Relaxed structures from a DFT study of interstitial H in amorphous In-Ga-Zn oxide (In:Ga:Zn = 3:1:2)

They can include metastable forms and reference structures, such as a clean host or a free molecule. Learned potentials proposed many of the starting structures, and made any amorphous part.

A periodic cell (Ga12HIn36O96Zn24, charge +1), relaxed in r2SCAN:
169
Lattice="12.8724 0 0 0 12.8724 0 0 0 12.8724" pbc="T T T"
O 8.34 9.369 0.041
O 0.662 3.018 0.138
O 8.892 5.112 0.24
O 4.649 2.216 0.253
In 2.501 11.945 0.335
In 1.74 7.592 0.45
Zn 8.103 11.325 0.414
O 3.861 10.489 0.543
In 11.568 11.882 0.472
Zn 2.346 2.071 0.661
Ga 11.865 2.453 0.922
O 11.896 4.998 1.113
Ga 7.164 5.293 1.141
In 5.828 0.79 1.172
Zn 8.505 2.411 1.242
O 7.456 7.093 1.3
Ga 11.897 8.652 1.378
O 12.128 0.67 1.526
Ga 4.964 7.425 1.468
In 4.647 3.91 1.62
Ga 0.856 4.522 1.576
O 10.39 7.602 1.563
Zn 10.127 4.936 1.788
O 3.182 7.253 1.81
O 2.596 3.674 1.924
O 7.108 3.665 1.936
O 2.311 0.515 1.964
O 10.229 2.862 2.003
O 11.507 10.349 2.04
In 7.585 9.032 2.051
O 7.331 11.05 2.089
O 0.699 8.498 2.179
O 7.561 1.093 2.322
O 5.451 5.76 2.256
Zn 4.614 10.544 2.271
O 5.573 8.793 2.564
O 12.794 2.934 2.677
O 5.071 12.416 2.699
O 4.983 2.348 3.041
O 1.147 5.567 3.196
In 0.524 0.838 3.297
O 9.139 5.447 3.328
In 2.172 7.933 3.528
In 3.674 0.851 3.589
Ga 11.136 2.882 3.616
O 3.355 9.838 3.621
In 9.858 7.337 3.66
In 7.144 12.377 3.652
In 6.931 2.696 3.777
O 8.694 9.007 3.812
Zn 2.352 3.978 4.069
In 12.375 10.018 4.06
O 0.809 11.763 4.091
Zn 5.593 5.813 4.236
O 11.714 7.784 4.368
O 2.094 1.918 4.59
O 11.622 1.391 4.661
O 8.947 2.653 4.732
In 5.043 8.912 4.679
O 8.931 11.873 4.688
O 4.059 4.662 4.784
In 12.754 5.881 4.818
O 11.282 4.237 4.917
O 3.631 7.301 4.856
O 6.426 10.652 4.865
O 6.393 7.37 5.068
O 1.085 8.998 5.124
Ga 8.243 10.231 5.075
O 6.738 0.978 5.182
O 6.788 4.345 5.157
In 2.364 10.775 5.223
Zn 10.595 12.665 5.19
In 8.939 4.725 5.314
O 3.649 12.553 5.401
O 1.647 5.037 5.842
O 9.32 6.775 5.788
O 11.526 11.068 5.812
Ga 8.178 1.624 6.136
Ga 3.239 5.986 6.086
Zn 5.17 3.816 6.16
Zn 5.271 11.641 6.161
O 4.146 10.013 6.31
In 11.087 2.657 6.469
In 2.602 1.101 6.554
O 9.807 0.953 6.71
In 7.61 7.513 6.696
O 12.645 6.572 6.836
O 8.444 9.627 6.816
Zn 10.819 7.184 6.895
O 4.434 2.272 7.003
In 0.709 8.507 7.215
Zn 10.245 10.341 7.195
O 0.552 0.859 7.298
O 9.52 3.96 7.256
O 1.535 10.653 7.251
O 4.482 5.324 7.387
O 2.603 7.403 7.485
Zn 4.168 8.667 7.638
O 7.378 2.252 7.72
H 3.263 2.773 7.67
O 12.463 3.659 7.732
Zn 0.937 5.192 7.687
O 11.441 8.916 7.672
In 12.716 11.77 7.757
O 6.188 12.001 7.806
O 2.313 3.07 7.994
O 6.147 8.394 7.97
O 7.419 5.815 8.085
In 5.628 1.11 8.28
Ga 0.651 2.303 8.44
O 3.32 0.338 8.508
Ga 7.651 3.944 8.539
O 10.775 11.79 8.452
Zn 9.646 0.679 8.614
Zn 5.68 6.518 8.585
In 7.118 10.294 8.589
O 10.273 6.522 8.68
In 10.805 4.437 9.02
In 2.852 11.222 8.992
O 10.731 2.189 9.202
In 3.827 4.462 9.228
O 3.543 9.273 9.368
O 5.96 3.833 9.52
O 1.827 5.34 9.457
O 0.472 8.253 9.463
In 2.434 7.383 9.722
In 11.053 8.246 9.689
O 8.839 9.682 9.676
O 0.87 11.429 9.717
Zn 8.639 6.346 9.767
O 8.523 12.723 9.896
O 8.847 4.324 9.966
O 4.409 6.413 10.037
O 0.509 2.073 10.234
O 5.389 1.126 10.351
Zn 3.366 1.206 10.466
O 6.123 10.27 10.527
In 10.069 11.37 10.475
O 12.157 4.65 10.628
Ga 11.54 1.82 10.792
O 3.309 3.223 10.815
O 3.662 11.58 10.95
O 7.508 7.163 11.044
O 11.34 9.854 10.979
Zn 5.563 12.124 11.011
Zn 0.747 12.844 11.049
In 0.53 9.714 11.103
O 11.699 0.036 11.218
In 1.279 3.984 11.165
Zn 7.559 9.136 11.155
O 10.379 6.952 11.271
In 5.772 2.997 11.459
Zn 5.719 6.452 11.517
In 4.255 9.558 11.505
Zn 8.215 0.632 11.586
O 2.319 8.559 11.579
Zn 9.175 3.72 11.773
O 2.247 0.768 12.004
O 7.771 2.37 12.235
O 10.75 2.588 12.247
In 12.015 6.03 12.189
O 9.624 12.102 12.509
O 6.692 12.546 12.518
O 5.838 4.829 12.631
O 5.097 7.94 12.58
O 12.639 8.081 12.609
O 0.626 11.205 12.636
O 1.298 5.6 12.719
In 9.018 7.317 12.764

A periodic cell (Ga12HIn36O96Zn24, charge +1), relaxed in HSE06:
169
Lattice="12.8724 0 0 0 12.8724 0 0 0 12.8724" pbc="T T T"
O 8.314 9.35 0.045
O 0.635 3.014 0.125
O 4.716 2.208 0.244
O 8.893 5.114 0.241
In 2.487 11.944 0.347
In 1.734 7.561 0.435
Zn 8.106 11.3 0.415
O 3.871 10.524 0.539
In 11.579 11.866 0.494
Zn 2.309 2.063 0.664
Ga 11.862 2.423 0.923
O 11.9 5.018 1.124
Ga 7.159 5.29 1.13
In 5.854 0.77 1.16
Zn 8.507 2.427 1.267
O 7.456 7.086 1.298
Ga 11.909 8.628 1.395
O 12.127 0.648 1.54
Ga 4.953 7.42 1.462
In 4.657 3.892 1.602
Ga 0.853 4.503 1.562
O 10.38 7.616 1.568
Zn 10.125 4.938 1.789
O 3.175 7.278 1.804
O 2.612 3.665 1.866
O 2.307 0.502 1.973
O 10.247 2.866 2.012
O 7.121 3.68 1.959
In 7.57 9.02 2.05
O 11.551 10.33 2.066
O 7.32 11.039 2.092
O 5.436 5.75 2.237
O 0.711 8.428 2.157
O 7.556 1.096 2.325
Zn 4.639 10.558 2.264
O 5.564 8.783 2.563
O 12.814 2.897 2.66
O 5.083 12.441 2.693
O 4.975 2.37 3.056
O 1.137 5.483 3.198
In 0.53 0.829 3.308
O 9.164 5.465 3.344
In 2.199 8.013 3.509
In 3.679 0.861 3.579
Ga 11.178 2.891 3.605
O 3.365 9.875 3.622
In 7.163 12.379 3.646
In 9.866 7.347 3.665
In 6.919 2.692 3.783
O 8.664 8.98 3.809
Zn 2.347 3.989 4.065
In 12.36 10.046 4.091
O 0.805 11.772 4.111
Zn 5.6 5.802 4.22
O 11.723 7.775 4.351
O 2.104 1.91 4.585
O 11.615 1.404 4.668
O 8.923 2.676 4.749
In 5.039 8.916 4.675
O 8.944 11.849 4.65
O 4.048 4.692 4.79
In 12.77 5.887 4.802
O 11.3 4.243 4.894
O 3.596 7.338 4.861
O 6.429 10.654 4.852
O 6.357 7.368 5.088
O 1.076 9.03 5.109
Ga 8.241 10.224 5.063
O 6.761 0.973 5.175
O 6.776 4.341 5.154
In 2.365 10.789 5.229
Zn 10.575 12.675 5.211
In 8.921 4.736 5.306
O 3.645 12.561 5.386
O 1.647 5.056 5.847
O 9.303 6.776 5.8
O 11.513 11.069 5.821
Ga 3.232 6.004 6.078
Zn 5.276 11.644 6.145
Ga 8.161 1.666 6.156
Zn 5.141 3.825 6.162
O 4.149 10.02 6.29
In 11.063 2.687 6.433
In 2.618 1.098 6.549
O 9.789 0.979 6.711
In 7.596 7.524 6.687
O 12.651 6.577 6.814
O 8.438 9.626 6.801
Zn 10.816 7.158 6.903
O 4.421 2.261 6.996
O 9.533 3.969 7.236
In 0.711 8.502 7.197
Zn 10.246 10.317 7.223
O 0.595 0.83 7.309
O 1.532 10.643 7.255
O 4.455 5.325 7.401
O 2.595 7.424 7.487
Zn 4.149 8.698 7.637
O 7.335 2.29 7.72
H 3.215 2.789 7.685
O 12.45 3.634 7.718
Zn 0.928 5.183 7.681
O 11.451 8.893 7.675
In 12.731 11.76 7.761
O 6.178 12.005 7.806
O 2.293 3.083 8.012
O 6.136 8.401 7.957
O 7.419 5.828 8.091
In 5.603 1.106 8.272
Ga 0.64 2.287 8.43
O 3.328 0.329 8.502
O 10.802 11.785 8.451
Zn 9.693 0.674 8.613
Ga 7.614 3.964 8.561
Zn 5.668 6.521 8.569
In 7.084 10.293 8.588
O 10.306 6.497 8.699
In 10.8 4.406 9.017
In 2.846 11.234 9.011
O 10.738 2.196 9.226
In 3.812 4.483 9.255
O 3.527 9.289 9.373
O 1.821 5.36 9.46
O 0.488 8.251 9.462
O 5.945 3.862 9.554
In 2.439 7.394 9.713
In 11.142 8.182 9.688
O 8.791 9.736 9.665
O 0.875 11.419 9.724
Zn 8.658 6.343 9.774
O 8.583 12.748 9.92
O 8.844 4.318 9.958
O 4.405 6.427 10.033
O 0.504 2.067 10.225
O 5.394 1.139 10.339
Zn 3.374 1.23 10.487
O 6.098 10.262 10.528
In 10.075 11.348 10.469
O 12.148 4.655 10.626
Ga 11.549 1.81 10.804
O 3.269 3.236 10.814
O 11.352 9.83 10.915
O 7.521 7.162 11.047
O 3.665 11.584 10.95
Zn 5.566 12.128 11.009
Zn 7.551 9.134 11.143
In 0.531 9.711 11.111
Zn 0.745 12.836 11.054
O 11.703 0.033 11.236
In 1.258 3.986 11.154
O 10.386 6.955 11.286
In 5.823 2.99 11.466
Zn 5.722 6.459 11.517
In 4.242 9.567 11.513
Zn 8.26 0.622 11.613
O 2.312 8.558 11.582
Zn 9.188 3.723 11.771
O 2.249 0.755 12.016
O 7.797 2.368 12.243
In 12.008 6.019 12.199
O 10.754 2.575 12.254
O 9.656 12.042 12.526
O 6.717 12.542 12.509
O 5.851 4.822 12.624
O 5.081 7.942 12.578
O 12.633 8.073 12.609
O 0.624 11.195 12.643
O 1.285 5.588 12.708
In 9.017 7.319 12.769

A periodic cell (Ga12HIn36O96Zn24, charge +1), relaxed in r2SCAN:
169
Lattice="12.8724 0 0 0 12.8724 0 0 0 12.8724" pbc="T T T"
O 8.27 9.345 0.061
O 4.665 2.217 0.237
O 0.678 3.057 0.166
O 8.892 5.112 0.233
In 1.814 7.546 0.319
In 2.53 11.982 0.273
Zn 8.131 11.311 0.418
In 11.574 11.986 0.36
Zn 2.389 2.1 0.628
O 3.798 10.444 0.551
Ga 11.862 2.478 0.925
O 11.913 5.058 1.121
Ga 7.15 5.324 1.098
In 5.801 0.763 1.16
Zn 8.442 2.418 1.203
Ga 11.824 8.811 1.345
O 12.193 0.711 1.468
O 7.634 7.044 1.513
Ga 4.813 7.464 1.519
In 4.699 3.886 1.607
Ga 0.841 4.498 1.619
O 10.385 7.703 1.585
Zn 10.143 4.863 1.754
O 2.352 0.558 1.934
O 2.633 3.701 1.891
O 7.053 3.708 1.931
O 3.015 7.458 1.884
O 11.457 10.536 1.928
O 10.181 2.814 1.962
In 7.521 9.039 2.071
O 7.376 11.057 2.101
O 5.382 5.818 2.205
O 7.53 1.101 2.303
Zn 4.507 10.56 2.294
O 0.28 8.629 2.648
O 5.503 8.817 2.572
O 12.694 2.989 2.703
O 5.058 12.399 2.709
O 4.982 2.342 3.059
O 1.184 5.514 3.232
In 0.559 0.982 3.265
O 9.25 5.283 3.371
In 3.664 0.841 3.615
In 9.713 7.245 3.592
H 12.273 7.639 3.595
In 2.061 8.058 3.638
In 7.128 12.377 3.646
Ga 10.926 2.759 3.66
O 3.288 9.911 3.691
In 6.94 2.697 3.769
O 8.713 9.002 3.805
In 12.494 10.345 3.906
Zn 2.491 3.988 4.004
O 0.949 11.94 4.076
Zn 5.683 5.833 4.185
O 11.688 7.203 4.27
O 11.623 1.272 4.56
O 2.16 2.025 4.593
O 9.008 2.592 4.637
In 5.001 8.945 4.71
O 8.889 11.856 4.707
O 4.147 4.721 4.755
In 12.81 5.497 4.91
O 3.575 7.353 4.851
O 6.4 10.652 4.872
O 6.391 7.41 5.043
O 11.296 4.007 5.056
O 6.89 4.369 5.123
Ga 8.213 10.206 5.078
Zn 10.577 12.611 5.121
O 6.796 0.988 5.161
O 0.979 9.127 5.176
In 2.37 10.897 5.329
In 9.048 4.651 5.378
O 3.66 12.672 5.494
O 11.54 11.043 5.709
O 9.339 6.755 5.766
O 1.741 4.941 5.912
Ga 8.272 1.569 6.083
Zn 5.276 3.887 6.143
Ga 3.264 6.003 6.06
Zn 5.27 11.7 6.187
O 4.136 10.064 6.352
In 2.874 1.478 6.644
In 11.337 2.407 6.562
O 9.878 0.888 6.679
In 7.617 7.478 6.686
O 12.675 6.531 6.813
O 8.453 9.597 6.809
Zn 10.836 7.09 6.918
O 4.777 2.283 6.966
Zn 10.285 10.319 7.112
In 0.676 8.518 7.209
O 0.172 1.041 7.296
O 9.472 3.925 7.31
O 4.511 5.354 7.341
O 1.493 10.728 7.284
O 2.6 7.424 7.46
Zn 4.189 8.67 7.641
O 11.417 8.864 7.634
Zn 0.957 5.194 7.729
O 7.63 2.088 7.79
O 12.436 3.738 7.798
In 12.701 11.883 7.791
O 6.212 11.983 7.829
O 2.294 2.981 7.997
O 6.152 8.371 7.962
O 7.429 5.809 8.086
In 5.803 1.135 8.33
O 10.742 11.747 8.406
O 3.307 0.37 8.517
Ga 0.659 2.372 8.492
Ga 7.766 3.898 8.484
Zn 9.498 0.759 8.595
Zn 5.678 6.467 8.589
In 7.136 10.265 8.575
O 10.243 6.529 8.716
In 3.802 4.261 9.021
In 10.807 4.447 9.032
In 2.867 11.252 8.969
O 10.679 2.19 9.206
O 6.015 3.714 9.403
O 1.872 5.304 9.447
O 0.474 8.262 9.449
O 3.545 9.292 9.351
In 2.465 7.349 9.664
In 11.009 8.282 9.676
O 8.854 9.636 9.684
O 0.88 11.494 9.71
Zn 8.586 6.339 9.776
O 8.47 12.685 9.873
O 8.856 4.343 9.986
O 4.401 6.329 10.003
O 0.48 2.098 10.282
O 5.416 1.093 10.369
Zn 3.377 1.224 10.386
In 10.063 11.373 10.419
O 6.122 10.238 10.522
O 12.179 4.688 10.638
Ga 11.511 1.833 10.779
O 3.37 3.225 10.787
Zn 0.765 0.038 11.031
O 11.354 9.873 10.987
O 3.658 11.568 10.964
Zn 5.569 12.1 11
O 7.499 7.141 11.112
Zn 7.565 9.118 11.15
In 0.551 9.758 11.051
O 11.696 0.042 11.175
In 1.311 3.996 11.162
O 10.428 7.037 11.329
In 5.745 3.011 11.403
Zn 5.661 6.441 11.492
O 2.328 8.56 11.5
In 4.256 9.555 11.489
Zn 8.175 0.606 11.574
Zn 9.166 3.709 11.769
O 2.283 0.813 11.966
O 7.751 2.362 12.204
O 10.76 2.611 12.242
In 12.037 6.062 12.194
O 9.594 12.121 12.444
O 6.677 12.502 12.531
O 5.854 4.83 12.602
O 4.982 7.875 12.614
O 0.653 11.234 12.596
O 1.319 5.605 12.684
O 12.738 8.143 12.738
In 9.03 7.327 12.804

A periodic cell (Ga12HIn36O96Zn24, charge +1), relaxed in HSE06:
169
Lattice="12.8724 0 0 0 12.8724 0 0 0 12.8724" pbc="T T T"
O 8.254 9.325 0.064
O 4.725 2.208 0.232
O 0.656 3.051 0.164
O 8.897 5.11 0.235
In 1.837 7.502 0.281
In 2.516 11.987 0.294
Zn 8.131 11.285 0.416
In 11.574 11.972 0.363
O 3.821 10.492 0.543
Zn 2.368 2.094 0.628
Ga 11.851 2.447 0.928
In 5.825 0.735 1.13
O 11.921 5.066 1.135
Ga 7.149 5.317 1.078
Zn 8.434 2.433 1.213
Ga 11.834 8.792 1.368
O 12.184 0.687 1.472
O 7.605 7.04 1.476
Ga 4.786 7.455 1.525
In 4.709 3.867 1.594
Ga 0.826 4.453 1.629
O 10.373 7.713 1.599
O 2.648 3.689 1.847
Zn 10.144 4.862 1.76
O 2.345 0.552 1.946
O 7.054 3.721 1.945
O 2.981 7.493 1.883
O 11.481 10.526 1.918
O 10.182 2.814 1.967
In 7.505 9.022 2.066
O 7.343 11.04 2.093
O 5.354 5.808 2.193
O 7.515 1.105 2.295
Zn 4.539 10.576 2.286
O 5.49 8.804 2.571
O 12.685 2.947 2.693
O 0.246 8.629 2.716
O 5.065 12.432 2.695
O 4.969 2.379 3.092
O 1.171 5.414 3.242
In 0.555 0.968 3.27
O 9.273 5.306 3.385
In 3.671 0.859 3.607
In 9.735 7.256 3.609
H 12.281 7.652 3.645
In 2.079 8.158 3.632
In 7.136 12.379 3.631
Ga 10.926 2.75 3.662
O 3.303 9.959 3.694
In 6.931 2.693 3.769
O 8.667 8.966 3.805
In 12.482 10.359 3.913
Zn 2.498 3.984 3.999
O 0.936 11.941 4.083
Zn 5.688 5.821 4.173
O 11.694 7.178 4.289
O 11.617 1.264 4.56
O 2.169 2.018 4.597
O 9.008 2.612 4.631
In 4.995 8.952 4.708
O 8.885 11.836 4.66
O 4.137 4.749 4.769
In 12.82 5.483 4.915
O 3.539 7.389 4.854
O 6.395 10.656 4.861
O 6.832 0.99 5.145
O 11.311 3.992 5.054
O 6.886 4.358 5.121
O 6.349 7.405 5.065
Ga 8.205 10.202 5.063
Zn 10.557 12.605 5.127
O 0.993 9.167 5.19
In 2.365 10.926 5.34
In 9.043 4.657 5.373
O 3.659 12.685 5.481
O 11.491 11.009 5.666
O 9.326 6.755 5.78
O 1.738 4.961 5.925
Ga 3.257 6.018 6.05
Ga 8.277 1.613 6.087
Zn 5.257 3.899 6.15
Zn 5.271 11.702 6.178
O 4.13 10.075 6.335
In 11.362 2.398 6.542
In 2.902 1.484 6.645
O 9.877 0.912 6.671
In 7.603 7.489 6.673
O 12.678 6.537 6.806
O 8.445 9.597 6.792
Zn 10.834 7.078 6.927
O 4.799 2.261 6.95
Zn 10.295 10.293 7.116
In 0.678 8.515 7.195
O 0.141 1.038 7.319
O 9.46 3.941 7.303
O 1.484 10.756 7.291
O 4.486 5.356 7.353
O 2.592 7.444 7.465
Zn 4.173 8.7 7.64
O 11.433 8.849 7.647
Zn 0.952 5.2 7.732
O 7.615 2.121 7.777
O 12.433 3.728 7.794
In 12.717 11.894 7.846
O 6.198 11.983 7.837
O 6.142 8.379 7.947
O 2.303 2.975 7.992
O 7.433 5.831 8.088
In 5.824 1.141 8.323
O 10.759 11.738 8.399
O 3.272 0.37 8.514
Ga 0.668 2.374 8.487
Ga 7.768 3.917 8.483
Zn 9.554 0.746 8.589
Zn 5.671 6.469 8.575
In 7.106 10.259 8.572
O 10.277 6.514 8.74
In 3.789 4.284 9.043
In 10.808 4.426 9.028
In 2.861 11.263 8.982
O 10.688 2.199 9.224
O 6.014 3.736 9.416
O 3.528 9.309 9.351
O 1.869 5.318 9.451
O 0.489 8.261 9.456
In 2.473 7.359 9.654
In 11.109 8.221 9.683
O 8.804 9.679 9.677
O 0.888 11.488 9.732
Zn 8.596 6.34 9.772
O 8.518 12.71 9.878
O 8.864 4.346 9.979
O 4.4 6.344 9.999
O 5.421 1.102 10.347
O 0.486 2.099 10.276
Zn 3.381 1.235 10.384
In 10.053 11.342 10.406
O 6.097 10.22 10.526
O 12.175 4.687 10.638
Ga 11.524 1.83 10.787
O 3.346 3.231 10.783
O 11.37 9.856 10.934
O 3.663 11.572 10.953
Zn 5.572 12.101 10.986
Zn 0.766 0.036 11.052
O 7.51 7.136 11.115
Zn 7.558 9.112 11.143
In 0.556 9.761 11.065
O 11.701 0.043 11.187
In 1.3 3.994 11.156
In 5.778 3.005 11.397
O 10.458 7.049 11.36
Zn 5.658 6.449 11.5
O 2.321 8.566 11.496
In 4.242 9.568 11.494
Zn 8.215 0.597 11.585
Zn 9.176 3.71 11.763
O 2.295 0.802 11.978
O 7.769 2.359 12.201
O 10.763 2.6 12.245
In 12.041 6.039 12.21
O 9.612 12.072 12.441
O 6.699 12.495 12.509
O 5.862 4.821 12.592
O 4.924 7.864 12.617
O 0.656 11.233 12.6
O 1.312 5.589 12.657
In 9.034 7.325 12.806
O 12.76 8.129 12.774
